Calculated properties

At the DFT (r2SCAN) level, titanite-type CaGe2O5 (space group C2/c) shows an enthalpy of formation of -2.3 eV per atom.